{"compound": "CoIrGa2", "space_group": "Fm-3m", "system": "193Ir Mössbauer effect", "method": "DFT-r2SCAN", "quadrupole splitting (Ir) [mm/s]": 0.02}
{"compound": "BaAuP", "space_group": "Cmcm", "system": "197Au Mössbauer effect", "method": "r2SCAN+rVV10", "quadrupole splitting (Au) [mm/s]": -6.17, "field gradient Vzz (Au) [×10²¹ V/m²]": -57.9, "field gradient's asymmetry (Au)": 0.18}
{"compound": "MgIr4Zn8", "space_group": "I4/mmm", "system": "193Ir Mössbauer effect", "method": "DFT-r2SCAN", "quadrupole splitting (Ir) [mm/s]": -4.79, "field gradient Vzz (Ir) [×10²¹ V/m²]": -30.8, "field gradient's asymmetry (Ir)": 0.22}
{"compound": "Ca2IrAuC", "space_group": "P4/mmm", "system": "193Ir Mössbauer effect", "method": "DFT-r2SCAN", "quadrupole splitting (Ir) [mm/s]": -14.32, "field gradient Vzz (Ir) [×10²¹ V/m²]": -92.8, "field gradient's asymmetry (Ir)": 0.00}